## TiMnRuAl (F-43m)
r²SCAN+rVV10 results
magnetic moment: 0.0 μ_B/atom

## Pt3Hg2Se2 (I2_13)
DFT-r2SCAN results
magnetic moment: 0.0 μ_B/atom

## IrIn2 (Fddd)
DFT-r2SCAN results
magnetic moment: 0.0 μ_B/atom

## Mn3Rh4Ge (R-3m)
DFT-r2SCAN results
magnetic moment: 0.0 μ_B/atom

## YPt6In2 (R3m)
DFT-r2SCAN results
magnetic moment: 0.0 μ_B/atom

## Sc3GaO6 (Ia-3)
r²SCAN+U results
magnetic moment: 0.0 μ_B/atom

## MnCrTa2N2 (P4mm)
DFT-PBEsol results
magnetic moment: 0.0 μ_B/atom

## orthorhombic bismuth metasilicate (Cmc2_1)
DFT-r2SCAN results
magnetic moment: 0.0 μ_B/atom

## SrZr2O5 (P2_1/c)
DFT-r2SCAN results
magnetic moment: 0.0 μ_B/atom

## Ti5TaB9 (Cmcm)
DFT-r2SCAN results
magnetic moment: 0.0 μ_B/atom

## Li2IrTeSe5 (P2_1/m)
DFT-r2SCAN results
magnetic moment: 0.0 μ_B/atom

## MgTi2CN2 (P-3m1)
DFT-PBEsol results
magnetic moment: 0.0 μ_B/atom